Simulation summary

compound & symmetry & case & theory & remark & result & observed \\
\hline
Cd2TiSnO6 & #146 & - & GGA-PBEsol & - & electron effective mass 0.32 m₀ & - \\
BiSb3Te2Se4 & - & isolated sheet & HSE06@PBE & - & calculated band gap 0.80 eV & - \\
Li2Se & Immm & Zn substituting for Li, under +0.5% of biaxial strain in the (110) plane, 6.25% Zn & GGA-PBE & - & unit-cell edge length a 4.299 Å; b-axis length 4.267 Å; length of lattice vector c 6.035 Å; average distance from the dopant site to its 4 nearest neighbors 2.653 Å; per-atom volume change ΔV/V_0 0.987 % & - \\
Al3Co & #221 & - & GGA-PBEsol & - & formation energy -0.20 eV per atom & Al3Co (phase not stated): formation enthalpy -36.4 kcal/mol (298 K) \\
B4Ge & #8 & - & MACE-MPA-0 (machine-learned potential) & - & compression modulus 148 GPa & - \\
MgZnO2 & #160 & (11-20) facet, d_slab = 4.9 Å & GGA-PBE & - & calculated band gap 2.01 eV & Mg0.5Zn0.5O (alloy): band gap 4.5 eV (film, metastable solid solution) \\
WMoS2Te2 & - & vanadium substituting for Mo in a sheet, +2.4% in-plane biaxial strain, 25% V doping & optB86b-vdW & - & WF 5.23 eV & - \\
1T-NiTe2 & P-3m1 & (10-10) surface, 16.6 Å film & WC & doubtful & D(E) averaged from about 0.2 eV below to about 0.2 eV above E_F 0.573 states/eV per atom & - \\